First-principles data

Within r²SCAN, a self-trapped hole in Al4B6O15 (R3) is found to have a polaron binding energy of 0.89 eV, a trap level above the valence band edge of 2.21 eV and a lattice deformation energy of 1.32 eV.